DFT results

Calculations on BaBi2O4 [C2/m] with MACE-MPA-0+D3(BJ) (machine-learned potential) yield a volume of 19.6 Å3/atom.
Calculations on TaCs2Br6 [P-3m1, #164] with DFT (PBEsol) yield a volume of 33.4 Å3/atom.
Calculations on NbTaSc2O8 [P2, #3] with DFT (PBEsol) yield a volume of 11.6 Å3/atom.
Calculations on HfSeH2 [R3m] with DFT (r2SCAN) yield a volume of 12.0 Å3/atom.